Computed values

Formula & Space group & Case & Theory & Total (electronic + ionic) dielectric constant passed to AMSET & Effective POP energy [meV] \\
\hline
SnSe$_2$ & #122 & temperature: 900, bands: hse06, carriers: holes, doping: 19 & phonons at Γ and the response to a field (r2SCAN) & 9.9 & 15 \\
YScTe$_2$Se$_2$ & #14 & temperature: 600, bands: hse06, carriers: electrons, doping: 19 & phonons at Γ and the response to a field (r2SCAN) & 26.7 & 24 \\
Ag$_3$CuSi$_2$Te$_6$ & #1 & temperature: 300, bands: hse06, carriers: holes, doping: 19 & phonons at Γ and the response to a field (r2SCAN+rVV10) & 13.7 & 18 \\
B-V$_2$O$_5$ & #15 & temperature: 900, carriers: electrons, doping: 19 & phonons at Γ and the response to a field (r2SCAN+rVV10) & 83.6 & 78 \\
Se8S & P2/c & temperature: 600, bands: hse06, carriers: holes, doping: 19 & phonons at Γ and the response to a field (r2SCAN+rVV10) & 8.9 & 16 \\
Te5S & C2 & temperature: 600, bands: hse06, carriers: electrons, doping: 19 & phonons at Γ and the response to a field (r2SCAN+rVV10) & 30.1 & 14 \\
Ag$_2$BeGeTe$_4$ & #82 & temperature: 900, bands: hse06, carriers: holes, doping: 19 & phonons at Γ and the response to a field (r2SCAN) & 13.1 & 20 \\
AlNaSb₄ & No. 62 & temperature: 600, bands: hse06, carriers: electrons, doping: 19 & phonons at Γ and the response to a field (r2SCAN+rVV10) & 17.7 & 14 \\
MgSb2Te2Se2 & R-3m & temperature: 600, bands: hse06, carriers: electrons, doping: 19 & phonons at Γ and the response to a field (r2SCAN+rVV10) & 69.1 & 21 \\
K2Zn3Sn2Sb6 & I-43m & temperature: 600, bands: hse06, carriers: holes, doping: 19 & phonons at Γ and the response to a field (r2SCAN) & 26.2 & 12 \\
ordered Hg$_{0.5}$Zn$_{0.5}$Se$_{0.5}$S$_{0.5}$ & #160 & - & phonons at Γ and the response to a field (r2SCAN+rVV10) & 14.1 & 22 \\
Cu$_2$MgGeTe$_4$ & #121 & temperature: 600, bands: hse06, carriers: electrons, doping: 19 & phonons at Γ and the response to a field (r2SCAN) & 14.2 & 28 \\
Ag$_3$InGa$_2$Se$_6$ & #82 & - & phonons at Γ and the response to a field (r2SCAN+rVV10) & 10.7 & 24 \\
Ag$_2$MoO$_4$ & #227 & temperature: 900, bands: hse06, carriers: electrons, doping: 19 & phonons at Γ and the response to a field (r2SCAN) & 10.0 & 28 \\
NaCu3HfSe4 & P-43m & temperature: 900, bands: hse06, carriers: electrons, doping: 19 & phonons at Γ and the response to a field (r2SCAN) & 7.1 & 21 \\
Na2MgSi & F-43m & - & phonons at Γ and the response to a field (r2SCAN+rVV10) & 24.5 & 30 \\
MgZn$_2$P$_2$ & #164 & temperature: 600, bands: hse06, carriers: electrons, doping: 19 & phonons at Γ and the response to a field (r2SCAN) & 25.5 & 39 \\
BiRhSe & P213 & temperature: 600, carriers: electrons, doping: 19 & phonons at Γ and the response to a field (r2SCAN+rVV10) & 34.6 & 20 \\
Ag$_2$MgGeTe$_4$ & #82 & temperature: 900, bands: hse06, carriers: holes, doping: 19 & phonons at Γ and the response to a field (r2SCAN) & 11.8 & 21 \\
Ba$_4$PdP$_2$ & #122 & temperature: 600, bands: hse06, carriers: electrons, doping: 19 & phonons at Γ and the response to a field (r2SCAN+rVV10) & 27.0 & 22 \\
PbGeS$_2$ & #14 & temperature: 600, bands: hse06, carriers: electrons, doping: 19 & phonons at Γ and the response to a field (r2SCAN+rVV10) & 30.7 & 24 \\
Ag₂Te₄TiZn & No. 121 & temperature: 600, bands: hse06, carriers: holes, doping: 19 & phonons at Γ and the response to a field (r2SCAN) & 14.8 & 17 \\
Te$_2$Se & #5 & temperature: 300, bands: hse06, carriers: holes, doping: 19 & phonons at Γ and the response to a field (r2SCAN) & 20.8 & 14 \\
NaBaHgBi & #216 & temperature: 300, bands: hse06, carriers: holes, doping: 19 & phonons at Γ and the response to a field (r2SCAN+rVV10) & 31.2 & 11 \\